Relaxed structures from a DFT study of a neutral In atom on Si's site in clean Si(001)-2×1, strained by +3.0% in its plane

They can include metastable forms and reference structures, such as a clean host or a free molecule. Learned potentials proposed many of the starting structures, and made any amorphous part.

A slab (H32InSi223, net moment 1 μB), relaxed in r2SCAN+rVV10 with the first 64 atoms held:
256
Lattice="15.836 0 0 0 15.836 0 0 0 30" pbc="T T F"
H 1.154 1.98 6
H 2.805 1.98 6
H 5.113 1.98 6
H 6.764 1.98 6
H 9.072 1.98 6
H 10.723 1.98 6
H 13.031 1.98 6
H 14.682 1.98 6
H 1.154 5.939 6
H 2.805 5.939 6
H 5.113 5.939 6
H 6.764 5.939 6
H 9.072 5.939 6
H 10.723 5.939 6
H 13.031 5.939 6
H 14.682 5.939 6
H 1.154 9.898 6
H 2.805 9.898 6
H 5.113 9.898 6
H 6.764 9.898 6
H 9.072 9.898 6
H 10.723 9.898 6
H 13.031 9.898 6
H 14.682 9.898 6
H 1.154 13.857 6
H 2.805 13.857 6
H 5.113 13.857 6
H 6.764 13.857 6
H 9.072 13.857 6
H 10.723 13.857 6
H 13.031 13.857 6
H 14.682 13.857 6
Si 0 1.98 6.942
Si 3.959 1.98 6.942
Si 7.918 1.98 6.942
Si 11.877 1.98 6.942
Si 0 5.939 6.942
Si 3.959 5.939 6.942
Si 7.918 5.939 6.942
Si 11.877 5.939 6.942
Si 0 9.898 6.942
Si 3.959 9.898 6.942
Si 7.918 9.898 6.942
Si 11.877 9.898 6.942
Si 0 13.857 6.942
Si 3.959 13.857 6.942
Si 7.918 13.857 6.942
Si 11.877 13.857 6.942
Si 0 0 8.273
Si 3.959 0 8.273
Si 7.918 0 8.273
Si 11.877 0 8.273
Si 0 3.959 8.273
Si 3.959 3.959 8.273
Si 7.918 3.959 8.273
Si 11.877 3.959 8.273
Si 0 7.918 8.273
Si 3.959 7.918 8.273
Si 7.918 7.918 8.273
Si 11.877 7.918 8.273
Si 0 11.877 8.273
Si 3.959 11.877 8.273
Si 7.918 11.877 8.273
Si 11.877 11.877 8.273
Si 1.981 0 9.598
Si 5.939 0 9.606
Si 9.897 0 9.598
Si 13.855 0 9.606
Si 1.98 3.961 9.596
Si 5.939 3.96 9.604
Si 9.897 3.96 9.597
Si 13.856 3.96 9.604
Si 1.98 7.918 9.595
Si 5.939 7.918 9.603
Si 9.897 7.918 9.596
Si 13.855 7.918 9.603
Si 1.98 11.875 9.597
Si 5.939 11.876 9.604
Si 9.897 11.876 9.597
Si 13.856 11.876 9.604
Si 1.982 1.983 10.921
Si 5.941 1.982 10.936
Si 9.896 1.982 10.922
Si 13.853 1.982 10.936
Si 1.981 5.941 10.921
Si 5.94 5.94 10.935
Si 9.896 5.94 10.922
Si 13.855 5.94 10.935
Si 1.981 9.895 10.921
Si 5.94 9.896 10.935
Si 9.897 9.896 10.922
Si 13.855 9.896 10.935
Si 1.982 13.853 10.921
Si 5.94 13.854 10.936
Si 9.896 13.854 10.922
Si 13.853 13.854 10.935
Si 0.008 1.981 12.251
Si 3.955 1.986 12.257
Si 7.927 1.984 12.26
Si 11.864 1.984 12.259
Si 0.008 5.942 12.252
Si 3.953 5.944 12.256
Si 7.926 5.942 12.259
Si 11.866 5.942 12.258
Si 0.008 9.894 12.252
Si 3.953 9.893 12.256
Si 7.926 9.894 12.259
Si 11.866 9.894 12.258
Si 0.008 13.854 12.251
Si 3.955 13.85 12.257
Si 7.926 13.851 12.26
Si 11.864 13.852 12.259
Si 0.012 -0.001 13.575
Si 3.945 0 13.574
Si 7.928 0 13.58
Si 11.864 0 13.581
Si 0.012 3.962 13.575
Si 3.952 3.97 13.587
Si 7.928 3.966 13.591
Si 11.859 3.967 13.589
Si 0.012 7.918 13.585
Si 3.954 7.918 13.592
Si 7.932 7.918 13.592
Si 11.866 7.918 13.592
Si 0.011 11.873 13.575
Si 3.952 11.867 13.587
Si 7.928 11.869 13.591
Si 11.859 11.87 13.589
Si 1.978 0 14.928
Si 5.933 0 14.874
Si 9.895 0 14.934
Si 13.858 0 14.877
Si 1.978 3.962 14.93
Si 5.941 3.977 14.9
Si 13.857 3.965 14.876
Si 1.982 7.918 14.937
Si 5.946 7.918 14.901
Si 13.859 7.918 14.892
Si 1.977 11.874 14.929
Si 5.941 11.858 14.9
Si 13.857 11.87 14.876
Si 9.891 3.976 14.952
Si 9.898 7.918 14.951
Si 9.891 11.86 14.952
Si 5.918 1.981 16.186
Si 13.863 1.985 16.183
Si 13.861 5.935 16.206
Si 5.953 5.955 16.239
Si 5.953 9.881 16.239
Si 13.861 9.901 16.205
Si 5.919 13.854 16.186
Si 13.862 13.85 16.184
Si 1.975 1.981 16.262
Si 9.889 1.985 16.27
Si 1.982 5.936 16.272
Si 9.897 5.955 16.311
Si 1.982 9.9 16.272
Si 9.896 9.881 16.311
Si 1.975 13.854 16.262
Si 9.889 13.851 16.27
Si 7.855 1.984 17.541
Si 11.921 1.989 17.54
Si 11.921 13.845 17.54
Si 7.855 13.853 17.541
Si 3.985 1.979 17.559
Si 15.796 1.982 17.553
Si 3.993 5.94 17.575
Si 15.803 5.936 17.565
Si 7.892 5.978 17.637
Si 11.929 5.958 17.581
Si 3.993 9.895 17.575
Si 7.892 9.858 17.637
Si 11.929 9.877 17.581
Si 15.803 9.9 17.566
Si 3.986 13.855 17.559
Si 15.796 13.854 17.553
Si 11.939 -0.001 18.845
Si 3.971 -0.001 18.881
Si 7.809 0 18.853
Si 15.781 0 18.87
Si 4.003 3.955 18.891
Si 7.835 3.952 18.888
Si 11.961 3.964 18.883
Si 15.81 3.955 18.888
Si 3.96 7.918 18.901
Si 12.023 7.917 18.926
Si 15.82 7.918 18.887
Si 4.005 11.88 18.891
Si 7.835 11.884 18.888
Si 11.961 11.871 18.884
Si 15.81 11.881 18.888
Si 7.802 7.918 19.063
Si 9.875 0 19.982
Si 9.899 3.795 20.017
Si 9.899 12.04 20.018
Si 1.948 0 20.111
Si 1.992 3.954 20.126
Si 1.961 7.918 20.128
Si 1.993 11.882 20.125
Si 5.888 0 20.318
Si 13.847 0 20.299
Si 5.923 3.947 20.344
Si 13.885 3.945 20.327
Si 13.92 7.918 20.318
Si 5.923 11.888 20.344
Si 13.885 11.891 20.328
Si 5.827 7.917 20.373
In 9.993 7.918 20.536
Si 9.849 1.871 21.305
Si 9.849 13.965 21.305
Si 1.968 1.972 21.401
Si 1.965 5.937 21.403
Si 1.963 9.9 21.403
Si 1.966 13.863 21.401
Si 5.889 1.963 21.705
Si 13.895 1.962 21.687
Si 5.843 5.923 21.722
Si 13.918 5.927 21.683
Si 5.844 9.912 21.722
Si 13.917 9.908 21.683
Si 5.89 13.873 21.704
Si 13.893 13.873 21.687
Si 9.811 5.162 21.865
Si 9.811 10.672 21.866
Si 8.028 1.856 22.824
Si 11.744 1.962 22.791
Si 11.743 13.872 22.791
Si 8.028 13.977 22.824
Si 0.131 1.874 22.927
Si 3.803 2.064 22.927
Si 3.775 5.834 22.946
Si 11.85 5.944 22.944
Si 0.139 6.025 22.935
Si 0.138 9.809 22.935
Si 11.85 9.89 22.945
Si 3.775 10 22.945
Si 3.804 13.776 22.926
Si 0.13 13.962 22.927
Si 7.882 6.073 23.004
Si 7.883 9.761 23.004
Si 10.617 7.917 23.129
Si 2.931 0.002 23.612
Si 10.728 -0.001 23.562
Si 0.993 3.946 23.6
Si 2.926 7.918 23.613
Si 0.988 11.889 23.604
Si 8.637 3.971 23.716
Si 8.636 11.863 23.717
Si 10.962 3.975 23.78
Si 10.962 11.859 23.781
Si 0.701 0 24.317
Si 8.528 -0.001 24.284
Si 3.211 3.941 24.307
Si 0.696 7.918 24.308
Si 8.587 7.917 24.344
Si 3.21 11.896 24.303

A slab (H32InSi223, net moment 3 μB), relaxed in r2SCAN+rVV10 with the first 64 atoms held:
256
Lattice="15.836 0 0 0 15.836 0 0 0 30" pbc="T T F"
H 1.154 1.98 6
H 2.805 1.98 6
H 5.113 1.98 6
H 6.764 1.98 6
H 9.072 1.98 6
H 10.723 1.98 6
H 13.031 1.98 6
H 14.682 1.98 6
H 1.154 5.939 6
H 2.805 5.939 6
H 5.113 5.939 6
H 6.764 5.939 6
H 9.072 5.939 6
H 10.723 5.939 6
H 13.031 5.939 6
H 14.682 5.939 6
H 1.154 9.898 6
H 2.805 9.898 6
H 5.113 9.898 6
H 6.764 9.898 6
H 9.072 9.898 6
H 10.723 9.898 6
H 13.031 9.898 6
H 14.682 9.898 6
H 1.154 13.857 6
H 2.805 13.857 6
H 5.113 13.857 6
H 6.764 13.857 6
H 9.072 13.857 6
H 10.723 13.857 6
H 13.031 13.857 6
H 14.682 13.857 6
Si 0 1.98 6.942
Si 3.959 1.98 6.942
Si 7.918 1.98 6.942
Si 11.877 1.98 6.942
Si 0 5.939 6.942
Si 3.959 5.939 6.942
Si 7.918 5.939 6.942
Si 11.877 5.939 6.942
Si 0 9.898 6.942
Si 3.959 9.898 6.942
Si 7.918 9.898 6.942
Si 11.877 9.898 6.942
Si 0 13.857 6.942
Si 3.959 13.857 6.942
Si 7.918 13.857 6.942
Si 11.877 13.857 6.942
Si 0 0 8.273
Si 3.959 0 8.273
Si 7.918 0 8.273
Si 11.877 0 8.273
Si 0 3.959 8.273
Si 3.959 3.959 8.273
Si 7.918 3.959 8.273
Si 11.877 3.959 8.273
Si 0 7.918 8.273
Si 3.959 7.918 8.273
Si 7.918 7.918 8.273
Si 11.877 7.918 8.273
Si 0 11.877 8.273
Si 3.959 11.877 8.273
Si 7.918 11.877 8.273
Si 11.877 11.877 8.273
Si 5.939 0 9.606
Si 9.897 0 9.6
Si 1.979 3.958 9.597
Si 5.938 3.959 9.606
Si 9.897 3.959 9.599
Si 13.857 3.958 9.604
Si 1.979 7.918 9.597
Si 5.938 7.917 9.606
Si 9.898 7.918 9.6
Si 13.858 7.918 9.604
Si 1.977 11.881 9.593
Si 5.939 11.877 9.606
Si 9.896 11.877 9.599
Si 13.859 11.881 9.6
Si 1.978 15.833 9.595
Si 13.859 15.832 9.6
Si 1.975 1.975 10.917
Si 5.939 1.979 10.939
Si 9.897 1.979 10.926
Si 13.863 1.972 10.926
Si 1.98 5.937 10.924
Si 5.939 5.938 10.939
Si 9.897 5.938 10.926
Si 13.857 5.938 10.935
Si 1.974 9.904 10.913
Si 5.938 9.898 10.937
Si 9.897 9.899 10.925
Si 13.863 9.904 10.925
Si 1.979 13.857 10.924
Si 5.938 13.857 10.938
Si 9.895 13.856 10.926
Si 13.856 13.857 10.936
Si 3.943 1.971 12.249
Si 11.881 1.969 12.244
Si 3.94 9.908 12.244
Si 11.882 9.909 12.241
Si 0.007 1.976 12.257
Si 7.925 1.985 12.268
Si 0.008 5.936 12.259
Si 3.95 5.938 12.26
Si 7.926 5.938 12.263
Si 11.872 5.938 12.258
Si 0.008 9.898 12.255
Si 7.924 9.892 12.265
Si 0.007 13.857 12.259
Si 3.95 13.858 12.26
Si 7.923 13.856 12.263
Si 11.869 13.857 12.26
Si 0.007 -0.001 13.59
Si 3.943 0 13.589
Si 7.923 0.002 13.593
Si 11.862 0 13.588
Si 3.942 3.945 13.575
Si 11.882 3.94 13.567
Si 0.013 3.954 13.588
Si 7.933 3.965 13.601
Si 0.01 7.919 13.585
Si 3.934 7.936 13.566
Si 7.928 7.912 13.599
Si 11.878 7.938 13.562
Si 0.013 11.876 13.586
Si 3.947 11.878 13.587
Si 7.926 11.875 13.591
Si 11.87 11.877 13.587
Si 5.931 0.005 14.899
Si 9.893 0.003 14.946
Si 13.851 -0.001 14.894
Si 1.981 3.956 14.942
Si 5.923 3.958 14.884
Si 9.932 3.954 14.922
Si 13.861 3.956 14.893
Si 1.977 7.914 14.939
Si 5.909 7.926 14.872
Si 9.928 7.923 14.917
Si 13.856 7.916 14.886
Si 1.98 11.875 14.942
Si 5.934 11.875 14.898
Si 9.898 11.873 14.94
Si 13.862 11.876 14.893
Si 1.974 15.834 14.945
Si 5.808 5.95 16.149
Si 5.936 1.986 16.22
Si 13.853 1.977 16.215
Si 10.035 5.943 16.209
Si 13.886 5.938 16.214
Si 5.93 9.893 16.214
Si 13.86 9.893 16.206
Si 5.931 13.858 16.215
Si 13.855 13.856 16.212
Si 1.977 1.977 16.285
Si 9.89 1.985 16.287
Si 1.959 5.934 16.287
Si 1.978 9.893 16.279
Si 9.894 9.893 16.277
Si 1.976 13.853 16.285
Si 9.891 13.853 16.279
Si 7.874 1.938 17.596
Si 3.993 1.977 17.582
Si 11.907 1.975 17.577
Si 15.795 1.976 17.578
Si 3.956 5.931 17.57
In 7.906 5.935 17.606
Si 11.96 5.936 17.561
Si 15.803 5.934 17.576
Si 3.989 9.892 17.58
Si 7.875 9.946 17.581
Si 11.914 9.899 17.562
Si 15.799 9.887 17.574
Si 11.909 13.85 17.571
Si 3.99 13.855 17.584
Si 7.874 13.857 17.578
Si 15.795 13.852 17.58
Si 4.014 0.001 18.915
Si 15.802 -0.001 18.911
Si 3.995 3.953 18.912
Si 11.898 3.958 18.904
Si 15.771 3.954 18.907
Si 4.015 7.908 18.906
Si 11.944 7.927 18.89
Si 15.808 7.908 18.91
Si 3.982 11.871 18.908
Si 7.837 11.901 18.901
Si 11.909 11.869 18.9
Si 15.765 11.864 18.9
Si 7.873 15.809 18.905
Si 11.929 15.825 18.9
Si 7.833 3.811 19.012
Si 7.875 8.09 19.009
Si 9.905 0.001 20.124
Si 1.959 3.95 20.127
Si 2.001 7.913 20.144
Si 9.935 7.965 20.138
Si 1.947 11.87 20.122
Si 9.869 11.887 20.108
Si 1.994 15.834 20.146
Si 9.879 3.935 20.158
Si 13.827 3.954 20.338
Si 13.873 7.917 20.331
Si 13.832 11.856 20.341
Si 13.865 15.819 20.331
Si 5.898 3.914 20.392
Si 5.935 7.944 20.37
Si 5.903 11.87 20.354
Si 5.948 15.826 20.354
Si 1.989 1.99 21.438
Si 1.988 5.915 21.429
Si 9.893 5.958 21.394
Si 1.971 9.899 21.422
Si 1.964 13.844 21.417
Si 9.878 13.858 21.398
Si 9.909 1.958 21.453
Si 9.913 9.96 21.462
Si 13.848 1.961 21.699
Si 5.939 5.938 21.715
Si 13.826 5.941 21.704
Si 5.87 9.899 21.746
Si 13.873 9.878 21.729
Si 5.891 13.845 21.728
Si 13.877 13.839 21.702
Si 5.907 1.949 21.761
Si 11.786 1.905 22.936
Si 0.086 1.98 22.908
Si 8.026 2.038 22.925
Si 0.078 5.923 22.9
Si 8.033 5.851 22.914
Si 3.853 6.025 22.928
Si 11.738 6.035 22.918
Si 7.982 9.893 22.915
Si 0.123 9.992 22.936
Si 0.113 13.738 22.93
Si 8.001 13.799 22.896
Si 11.774 13.841 22.865
Si 3.802 13.931 22.944
Si 3.833 1.85 22.965
Si 11.807 9.734 22.98
Si 3.799 9.815 22.966
Si 10.868 3.964 23.604
Si 1.011 7.938 23.63
Si 8.945 7.884 23.649
Si 2.914 11.873 23.649
Si 0.998 15.788 23.634
Si 3.141 3.947 23.718
Si 10.983 11.783 23.666
Si 8.744 15.82 23.815
Si 0.805 3.955 23.989
Si 8.69 11.838 24.038
Si 11.043 15.777 24.006
Si 8.648 3.95 24.203
Si 3.234 7.904 24.293
Si 11.177 7.88 24.335
Si 0.687 11.871 24.307
Si 3.214 15.808 24.314

A slab (H32InSi223, net moment 1 μB), relaxed in r2SCAN+rVV10 with the first 64 atoms held:
256
Lattice="15.836 0 0 0 15.836 0 0 0 30" pbc="T T F"
H 1.154 1.98 6
H 2.805 1.98 6
H 5.113 1.98 6
H 6.764 1.98 6
H 9.072 1.98 6
H 10.723 1.98 6
H 13.031 1.98 6
H 14.682 1.98 6
H 1.154 5.939 6
H 2.805 5.939 6
H 5.113 5.939 6
H 6.764 5.939 6
H 9.072 5.939 6
H 10.723 5.939 6
H 13.031 5.939 6
H 14.682 5.939 6
H 1.154 9.898 6
H 2.805 9.898 6
H 5.113 9.898 6
H 6.764 9.898 6
H 9.072 9.898 6
H 10.723 9.898 6
H 13.031 9.898 6
H 14.682 9.898 6
H 1.154 13.857 6
H 2.805 13.857 6
H 5.113 13.857 6
H 6.764 13.857 6
H 9.072 13.857 6
H 10.723 13.857 6
H 13.031 13.857 6
H 14.682 13.857 6
Si 0 1.98 6.942
Si 3.959 1.98 6.942
Si 7.918 1.98 6.942
Si 11.877 1.98 6.942
Si 0 5.939 6.942
Si 3.959 5.939 6.942
Si 7.918 5.939 6.942
Si 11.877 5.939 6.942
Si 0 9.898 6.942
Si 3.959 9.898 6.942
Si 7.918 9.898 6.942
Si 11.877 9.898 6.942
Si 0 13.857 6.942
Si 3.959 13.857 6.942
Si 7.918 13.857 6.942
Si 11.877 13.857 6.942
Si 0 0 8.273
Si 3.959 0 8.273
Si 7.918 0 8.273
Si 11.877 0 8.273
Si 0 3.959 8.273
Si 3.959 3.959 8.273
Si 7.918 3.959 8.273
Si 11.877 3.959 8.273
Si 0 7.918 8.273
Si 3.959 7.918 8.273
Si 7.918 7.918 8.273
Si 11.877 7.918 8.273
Si 0 11.877 8.273
Si 3.959 11.877 8.273
Si 7.918 11.877 8.273
Si 11.877 11.877 8.273
Si 5.939 0.001 9.606
Si 9.897 0.001 9.599
Si 1.979 3.958 9.597
Si 5.938 3.959 9.606
Si 9.897 3.959 9.599
Si 13.857 3.958 9.604
Si 1.979 7.918 9.597
Si 5.939 7.917 9.606
Si 9.898 7.917 9.599
Si 13.858 7.918 9.604
Si 1.977 11.881 9.594
Si 5.939 11.877 9.606
Si 9.896 11.877 9.599
Si 13.859 11.881 9.6
Si 1.978 15.834 9.595
Si 13.859 15.832 9.6
Si 1.975 1.975 10.917
Si 5.94 1.979 10.939
Si 9.896 1.98 10.926
Si 13.862 1.972 10.927
Si 1.98 5.937 10.924
Si 5.939 5.937 10.94
Si 9.897 5.938 10.926
Si 13.857 5.938 10.935
Si 1.974 9.904 10.913
Si 5.939 9.897 10.937
Si 9.896 9.898 10.924
Si 13.862 9.904 10.925
Si 1.979 13.858 10.924
Si 5.939 13.857 10.938
Si 9.895 13.857 10.925
Si 13.856 13.857 10.936
Si 3.943 1.972 12.249
Si 11.88 1.969 12.244
Si 3.94 9.908 12.243
Si 11.881 9.908 12.241
Si 0.007 1.976 12.257
Si 7.926 1.985 12.268
Si 0.008 5.936 12.26
Si 3.95 5.938 12.26
Si 7.926 5.937 12.264
Si 11.872 5.937 12.258
Si 0.008 9.898 12.254
Si 7.925 9.891 12.265
Si 0.007 13.857 12.258
Si 3.95 13.858 12.26
Si 7.924 13.857 12.263
Si 11.868 13.857 12.26
Si 0.007 -0.001 13.59
Si 3.944 0.001 13.59
Si 7.924 0.002 13.593
Si 11.861 0.001 13.588
Si 3.943 3.945 13.576
Si 11.882 3.94 13.569
Si 0.013 3.954 13.589
Si 7.934 3.965 13.603
Si 0.01 7.918 13.585
Si 3.934 7.935 13.566
Si 7.929 7.912 13.599
Si 11.877 7.937 13.563
Si 0.012 11.876 13.585
Si 3.948 11.878 13.585
Si 7.928 11.875 13.589
Si 11.867 11.877 13.584
Si 5.932 0.005 14.899
Si 9.893 0.004 14.948
Si 13.85 0 14.893
Si 1.981 3.956 14.943
Si 5.923 3.958 14.886
Si 9.932 3.954 14.926
Si 13.861 3.955 14.894
Si 1.976 7.914 14.939
Si 5.91 7.926 14.872
Si 9.927 7.921 14.919
Si 13.855 7.915 14.886
Si 1.98 11.875 14.939
Si 5.937 11.876 14.894
Si 9.899 11.873 14.941
Si 13.858 11.876 14.888
Si 1.974 15.834 14.945
Si 5.807 5.951 16.15
Si 5.937 1.985 16.222
Si 13.853 1.977 16.216
Si 10.035 5.942 16.214
Si 13.887 5.938 16.215
Si 5.932 9.895 16.211
Si 13.856 9.894 16.202
Si 5.933 13.857 16.211
Si 13.851 13.854 16.207
Si 1.978 1.977 16.286
Si 9.89 1.985 16.291
Si 1.96 5.935 16.287
Si 1.978 9.894 16.277
Si 9.894 9.893 16.279
Si 1.976 13.852 16.283
Si 9.892 13.854 16.281
Si 7.873 1.939 17.601
Si 3.994 1.977 17.582
Si 11.909 1.974 17.581
Si 15.796 1.975 17.579
Si 3.956 5.932 17.571
In 7.903 5.934 17.611
Si 11.961 5.935 17.564
Si 15.804 5.933 17.577
Si 3.991 9.893 17.576
Si 7.875 9.946 17.582
Si 11.915 9.898 17.563
Si 15.795 9.889 17.566
Si 15.79 13.85 17.572
Si 3.993 13.853 17.579
Si 7.873 13.857 17.579
Si 11.91 13.85 17.573
Si 3.993 3.953 18.913
Si 11.901 3.958 18.908
Si 15.775 3.954 18.91
Si 4.018 7.913 18.902
Si 11.946 7.927 18.895
Si 15.807 7.915 18.903
Si 3.982 11.871 18.906
Si 7.837 11.901 18.903
Si 11.908 11.868 18.9
Si 15.759 11.864 18.893
Si 4.017 15.831 18.91
Si 7.872 15.809 18.908
Si 11.931 15.825 18.904
Si 15.801 15.827 18.903
Si 7.83 3.811 19.02
Si 7.874 8.09 19.012
Si 9.906 0.001 20.126
Si 1.962 3.948 20.133
Si 2 7.925 20.13
Si 9.935 7.964 20.14
Si 1.941 11.87 20.111
Si 9.87 11.886 20.11
Si 1.994 15.819 20.13
Si 9.88 3.934 20.162
Si 13.832 3.954 20.341
Si 13.878 7.918 20.335
Si 13.831 11.856 20.341
Si 13.87 15.818 20.335
Si 5.891 3.915 20.399
Si 5.933 7.944 20.373
Si 5.903 11.87 20.354
Si 5.946 15.826 20.357
Si 1.994 1.969 21.424
Si 1.992 5.932 21.415
Si 9.895 5.958 21.398
Si 1.968 9.903 21.413
Si 1.962 13.839 21.409
Si 9.879 13.858 21.4
Si 9.911 1.957 21.457
Si 9.914 9.957 21.462
Si 13.859 1.962 21.704
Si 5.931 5.942 21.724
Si 13.836 5.941 21.709
Si 5.873 9.901 21.748
Si 13.876 9.881 21.733
Si 5.893 13.844 21.729
Si 13.881 13.836 21.706
Si 5.898 1.946 21.769
Si 11.792 1.905 22.936
Si 0.107 1.983 22.901
Si 8.023 2.039 22.926
Si 0.099 5.919 22.892
Si 8.031 5.854 22.915
Si 3.836 6.032 22.929
Si 11.743 6.035 22.918
Si 7.985 9.896 22.918
Si 0.126 10.009 22.944
Si 0.117 13.725 22.938
Si 8.003 13.797 22.9
Si 11.775 13.84 22.868
Si 3.8 13.924 22.943
Si 3.815 1.842 22.964
Si 11.806 9.735 22.98
Si 3.797 9.826 22.964
Si 10.873 3.964 23.605
Si 8.947 7.885 23.65
Si 1.022 7.956 23.626
Si 1.012 15.773 23.632
Si 3.126 3.947 23.743
Si 10.98 11.783 23.667
Si 2.897 11.877 23.658
Si 8.747 15.822 23.81
Si 0.843 3.955 23.958
Si 8.689 11.84 24.049
Si 11.045 15.779 24.004
Si 8.652 3.951 24.198
Si 3.234 7.918 24.28
Si 11.179 7.879 24.335
Si 0.671 11.873 24.346
Si 3.217 15.796 24.309
